## ordered Mg0.4Cd0.2Zn0.4Se [C2]
DFT-r2SCAN results
enthalpy of formation: -1.1 eV/atom